## hydroxylated m-HfO2 (-111) with 2.3/nm² terminal OH and 2.3/nm² bridging OH, subsequently modified by replacing OH with F (3.1/nm²), recoil ejection of F from the surface, 8.337 eV primary knock-on atom F, 1.11 Å deeper than the outermost atom, 2 F–Hf bonds to the slab, directed along the normal toward vacuum, 1.31 nm² cell, 0 K, one simulation
r²SCAN molecular dynamics results
remark: the fragment may still share charge with the slab where its flight was stopped
greatest force pulling the F back: 3.56 eV/Å
rise of the F at the greatest force: 0.80 Å
angle of its flight from the normal (as the F comes clear): 9 degrees
kinetic energy of its lateral motion (as the F comes clear): 0.05 eV
kinetic energy of the slab (as the F comes clear): 0.31 eV
largest displacement in the slab (as the F comes clear): 0.36 Å